Calculated properties

* Y5TiN6 [C2/m], O substituting for N (site 1 of 2), 1 in 18: SevenNet-0 (machine-learned potential) substitutional energy -3.0 eV
* tetragonal SrCuO2, arsenic dopant on a copper site, 1 out of 8: r2SCAN meta-GGA (remark: doubtful) substitutional energy -0.4 eV
* tetragonal ordered Hf0.5Zr0.5NiGe2 [P4mm, No. 99], manganese dopant on a nickel site, 1 out of 8: PET-OMat-S (machine-learned potential) substitutional energy 0.6 eV
* Sc2RhGa8 [Cmmm], Y substituting for Sc, 1 in 6: r2SCAN meta-GGA substitutional energy -0.1 eV
* HfZrTi2S8, Sc substituting for Ti in a sheet, 1 in 6: r2SCAN meta-GGA (remark: doubtful) substitutional energy -0.4 eV
* Sr2Ir3AgSn4 [P-4m2], Cd substituting for Ag, 1 in 4: r2SCAN meta-GGA substitutional energy 0.2 eV
* ZnMn2Te4 [I41/amd], Al substituting for Zn, 1 in 4: r2SCAN meta-GGA substitutional energy -0.3 eV
* tetragonal Y5Al3C4 [P4/mbm, No. 127], phosphorus dopant on a carbon site (next to 1 Al), 1 out of 16: r2SCAN meta-GGA substitutional energy -0.8 eV
* cubic Ru3Sn7 [Im-3m, No. 229], cadmium dopant on a ruthenium site, 1 out of 12: HSE06 hybrid DFT (remark: doubtful: it includes the strain energy of another functional's geometry) substitutional energy 1.2 eV
* cubic Fr2AgAsBr6 [Fm-3m, No. 225], cesium dopant on a francium site, 1 out of 8: MS-PBEl (remark: doubtful: it includes the strain energy of another functional's geometry) substitutional energy -0.1 eV
* NiAs-type SnCu [P6_3/mmc, No. 194], silver dopant on a copper site, 1 out of 16: DFT (PBEsol) substitutional energy 0.3 eV
* Co3Ni3Si4 [Pmm2], Pd substituting for Ni (next to 2 Co, 3 Ni and 6 Si), 1 in 12: HSE06 hybrid DFT (remark: doubtful: it includes the strain energy of another functional's geometry) substitutional energy -0.1 eV
* Mn2NiO8, ruthenium dopant on a manganese site in a sheet, 1 out of 6: DFT (PBEsol) (remark: doubtful) substitutional energy 2.1 eV
* Hf3Zr2TaN6 [P3m1], O substituting for N (site 5 of 6), 1 in 24: SevenNet-l3i5 (machine-learned potential) substitutional energy -0.7 eV
* monoclinic SrCaAuN [P2_1/m, No. 11], magnesium dopant on a calcium site, 1 out of 8: MACE-MPA-0 (machine-learned potential) substitutional energy 0.5 eV
* rhombohedral Ti5Al2C2N [R-3m, No. 166], hafnium dopant on a titanium site (next to 3 C), 1 out of 20: AM05 (remark: doubtful: it includes the strain energy of another functional's geometry) substitutional energy 0.3 eV